First-principles data

LaSiO3F [P-62c], mobile holes (h⁺); HSE06 + spin-orbit coupling; Seebeck coefficient at 300 K (doping 1e+18 per cm³) 689 μV/K; Seebeck coefficient at 300 K (doping 1e+19 per cm³) 491 μV/K; Seebeck coefficient at 300 K (doping 1e+20 per cm³) 295 μV/K; Seebeck coefficient at 300 K (doping 1e+21 per cm³) 118 μV/K
CaAl2TiO6 [C2/c], mobile holes (h⁺); r2SCAN + spin-orbit coupling (remark: The holes are so heavy that they may hop rather than move in bands, which the calculation assumes); Seebeck coefficient at 300 K (doping 1e+18 per cm³) 750 μV/K; Seebeck coefficient at 300 K (doping 1e+19 per cm³) 552 μV/K; Seebeck coefficient at 300 K (doping 1e+20 per cm³) 354 μV/K; Seebeck coefficient at 300 K (doping 1e+21 per cm³) 159 μV/K
Cu2B2SeS3 [C2], mobile holes (h⁺); r2SCAN + spin-orbit coupling; Seebeck coefficient at 300 K (doping 1e+18 per cm³) 488 μV/K; Seebeck coefficient at 300 K (doping 1e+19 per cm³) 296 μV/K; Seebeck coefficient at 300 K (doping 1e+20 per cm³) 146 μV/K; Seebeck coefficient at 300 K (doping 1e+21 per cm³) 78 μV/K
lanthanum(III) oxide [R-3c], electrons in the conduction band; r2SCAN + spin-orbit coupling; Seebeck coefficient at 300 K (doping 1e+18 per cm³) -439 μV/K; Seebeck coefficient at 300 K (doping 1e+19 per cm³) -246 μV/K; Seebeck coefficient at 300 K (doping 1e+20 per cm³) -89 μV/K; Seebeck coefficient at 300 K (doping 1e+21 per cm³) -48 μV/K
Ga7Te10 [R32], electrons in the conduction band; r2SCAN + spin-orbit coupling (remark: The undoped crystal's own electrons and holes change the coefficient by 10 μV/K or more up to 10¹⁸ per cm³ at 900 K, and the second set's often at heavier doping and lower temperature too. Those values hang on the gap, and on giving electrons and holes the same relaxation time. r2SCAN usually makes a gap too narrow. In the DFT code and without spin-orbit coupling, HSE06 gives these bands a gap of 1.58 eV); Seebeck coefficient at 300 K (doping 1e+18 per cm³) -615 μV/K; Seebeck coefficient at 300 K (doping 1e+19 per cm³) -418 μV/K; Seebeck coefficient at 300 K (doping 1e+20 per cm³) -225 μV/K; Seebeck coefficient at 300 K (doping 1e+21 per cm³) -67 μV/K
AgAlTeS [Cc], holes; r2SCAN + spin-orbit coupling; Seebeck coefficient at 300 K (doping 1e+18 per cm³) 489 μV/K; Seebeck coefficient at 300 K (doping 1e+19 per cm³) 302 μV/K; Seebeck coefficient at 300 K (doping 1e+20 per cm³) 175 μV/K; Seebeck coefficient at 300 K (doping 1e+21 per cm³) 98 μV/K
Ba3Si2P4 [C2/c], electrons in the conduction band; HSE06 + spin-orbit coupling; Seebeck coefficient at 300 K (doping 1e+18 per cm³) -425 μV/K; Seebeck coefficient at 300 K (doping 1e+19 per cm³) -233 μV/K; Seebeck coefficient at 300 K (doping 1e+20 per cm³) -84 μV/K; Seebeck coefficient at 300 K (doping 1e+21 per cm³) -36 μV/K
SrZnSi [P63/mmc], mobile holes (h⁺); HSE06 + spin-orbit coupling; Seebeck coefficient at 300 K (doping 1e+18 per cm³) -10 μV/K; Seebeck coefficient at 300 K (doping 1e+19 per cm³) -10 μV/K; Seebeck coefficient at 300 K (doping 1e+20 per cm³) -1 μV/K; Seebeck coefficient at 300 K (doping 1e+21 per cm³) 14 μV/K
Y2AgCuO4 [P-6m2], mobile holes (h⁺); HSE06 + spin-orbit coupling; Seebeck coefficient at 300 K (doping 1e+18 per cm³) 691 μV/K; Seebeck coefficient at 300 K (doping 1e+19 per cm³) 493 μV/K; Seebeck coefficient at 300 K (doping 1e+20 per cm³) 295 μV/K; Seebeck coefficient at 300 K (doping 1e+21 per cm³) 111 μV/K
Y2Si(PO4)2(P2O7) [P21212], holes; r2SCAN + spin-orbit coupling; Seebeck coefficient at 300 K (doping 1e+18 per cm³) 672 μV/K; Seebeck coefficient at 300 K (doping 1e+19 per cm³) 474 μV/K; Seebeck coefficient at 300 K (doping 1e+20 per cm³) 276 μV/K; Seebeck coefficient at 300 K (doping 1e+21 per cm³) 93 μV/K
BiMg2InO6 [R3], electrons in the conduction band; HSE06 + spin-orbit coupling; Seebeck coefficient at 300 K (doping 1e+18 per cm³) -359 μV/K; Seebeck coefficient at 300 K (doping 1e+19 per cm³) -174 μV/K; Seebeck coefficient at 300 K (doping 1e+20 per cm³) -51 μV/K
Sr-åkermanite (distrontium magnesium disilicate), mobile holes (h⁺); r2SCAN + spin-orbit coupling; Seebeck coefficient at 300 K (doping 1e+18 per cm³) 759 μV/K; Seebeck coefficient at 300 K (doping 1e+19 per cm³) 561 μV/K; Seebeck coefficient at 300 K (doping 1e+20 per cm³) 364 μV/K; Seebeck coefficient at 300 K (doping 1e+21 per cm³) 171 μV/K